DFT results

Calculations on CaNa₃S₄Y (P-43m, cubic) (constrained to the Na₃CaYSe₄ lattice) with DFT-PBEsol yield a ⟨dNN⟩ of 2.791 angstrom and a mean distance between the sulfur site and the 5 closest atoms of 2.816 angstrom.